Q: What does r²SCAN give for a (11-20)-oriented PdFeLa2O6 surface (R-3) (5.6 Å thick film) (remark: not the ground state)?
A: The EA is 4.99 eV.

Task: estimate the GGA-PBEsol result for Li2Pb2S3 (C2/m) (remark: doubtful).
Answer: ε(0) 37.8

Task: estimate the GGA-PBEsol result for Cu6Pt2Mn (C2/m) (remark: not the ground state).
Answer: shortest nearest-neighbor distance 2.508 Å

Task: estimate the LDA result for the (110) surface of MoFe2Al (Fm-3m) (8.2 Å film) (remark: not the ground state).
Answer: net spin moment 0.00 μB per atom

Q: What does HSE give for the (010) surface of Si5CGe4 (Cm) (7.5 Å film)?
A: The ionisation energy is 4.62 eV.

Q: What does GGA-PBEsol give for Y-site Dy (Dy_Y) (site 2 of 2) in h-InYO3 (1/6 substitution)?
A: The energy of substitution is 0.50 eV.

Q: What does GGA-PBEsol give for CuAgBaSe2 (Cmme)?
A: The cell volume per atom is 23.2 Å³/atom.

Q: What does GGA-PBEsol give for As substituting for Ti in Ti3Al (P63/mmc) (1 in 18)?
A: The energy of substitution is -0.76 eV.

Q: What does r²SCAN give for Pd4Ti4Zr3Hf (I4mm)?
A: The cell volume per atom is 17.9 Å³/atom.

Task: estimate the optB88-vdW result for Sn-site Ga (Ga_Sn) in SnGe5SeTe5 (P1) (1/4 substitution).
Answer: theoretical width of the largest electronic gap close to EF 0.453 eV and theoretical energy of the lowest unoccupied state relative to the highest occupied state 0.000 eV

Q: What does GGA-PBEsol give for a (001)-oriented Co2Mo surface (Cmcm) (4.1 Å thick film)?
A: The E_surf is 2.86 J/m2.

Q: What does r²SCAN give for Si-site Al (Al_Si) (4-fold site) in a sheet of Si2Te3 (1/16 substitution)?
A: The lattice constant a is 6.812 Å, the thickness between the outermost atoms is 3.666 Å, the mean dopant-site bond length (CN = 4) is 2.545 Å and the per-atom area change ΔA/A0 is 0.368 %.

Task: estimate the vdW-DF result for Si-site Nb (Nb_Si) in X1-La2SiO5 (1/4 substitution).
Answer: M_tot per cell 1 μ_B and max. atomic spin moment ms 0.620 μ_B

Task: estimate the PBEsol+SOC result for AuNi7PdAgSr2 (P-6m2).
Answer: net spin moment 0.24 μB per atom

Task: estimate the rMS-RPBEl result for AlZr5 (P-62m).
Answer: cell volume per atom 22.1 Å³/atom

Task: estimate the HSE result for Mo-site Cr (Cr_Mo) in scheelite-type MoSrO4 (I41/a) (1/4 substitution).
Answer: theoretical width of the largest electronic gap close to EF 4.484 eV and theoretical energy of the lowest unoccupied state relative to the highest occupied state 4.484 eV